Calculated properties

Within HSE06, a Zn_i center in cubic BAs (in the q = +2 charge state) is found to have a Zn self-force constant (same in all directions) of 11.4 eV/Å².